At the r²SCAN level, Sc6CuAu5 (Cmmm) shows a states at the Fermi level of 0.61 per eV per atom.
According to r²SCAN, Co2Ni2Ir5 (C2/m, monoclinic) has a sizes of spin moments (with spin-orbit coupling, Co) of 2.05 μB, a sizes of spin moments (with spin-orbit coupling, Ni) of 0.74 μB and a net spin moment (with spin-orbit coupling) of 6.67 μB per formula unit.
At the r²SCAN level, Au7In2Bi (Cmmm, orthorhombic) shows an interband ε2 (3 eV) of 8.4 and an interband ε2 (5 eV) of 5.0.
At the r²SCAN level, Li2PdPtH6 (R-3, rhombohedral) shows a unscreened plasma energy of free electrons of 5.30 eV, a lowest plasmon of 4.08 eV, a width of clear window above plasmon of 0.00 eV, a sunlight absorbed by an opaque piece of 37 %, a daylight through a 10 nm film of 27 % and a width of hyperbolic range of 0.00 eV.
At the r²SCAN level, LaGa2Ge (P4/mmm, tetragonal) shows a colour CIELAB (L*) of 89, a colour CIELAB (a*) of -2, a colour CIELAB (b*) of 2 and a colour CIELAB (C*) of 3.
At the r²SCAN level, LaScPd5Si2 (P4/mmm, tetragonal) shows a resistivity times mean free path along worst axis of 26.5 ×10⁻¹⁶ Ω m².
At the r²SCAN level, Ba4Cu3ScO9 (Pm-3n) shows a unscreened plasma energy of free electrons of 2.73 eV, a sunlight absorbed by an opaque piece of 77 %, a daylight through a 10 nm film of 88 % and a mean interband ε2 from 800 to 2500 nm of 1.2.
According to r²SCAN+rVV10, Pt3CrTe8 (C2/m, monoclinic) has a sizes of spin moments (with spin-orbit coupling, Cr) of 3.03 μB.
At the r²SCAN+U level, Ni2MnIrO8 (Cmmm, orthorhombic) shows a formation energy of -1.09 eV per atom.
At the r²SCAN+rVV10 level, SiTe2 (P21/c) shows an electron density of states mass of 0.73 m_e, an effective density of conduction states at 300 K of 1.6e+19 per cm³, a distance to the next conduction band of 0.02 eV, a hole mass of 0.58 m_e, a hole density of states mass of 0.60 m_e and an effective density of valence states at 300 K of 1.2e+19 per cm³.
At the r²SCAN+rVV10 shifted to the HSE06 gap level, Tl2CeAg2Se4 (C2/m) shows a refractive index at 589 nm (along b) of 3.62, a refractive index at 589 nm (along c) of 3.66 and a refractive index at 589 nm (perpendicular to the bc plane) of 4.09.
At the r²SCAN level, La2MgCSb (P4/mmm, tetragonal) shows a reflectance (450 nm) of 37 %, a reflectance (550 nm) of 36 %, a reflectance (633 nm) of 32 % and a reflectance (650 nm) of 31 %.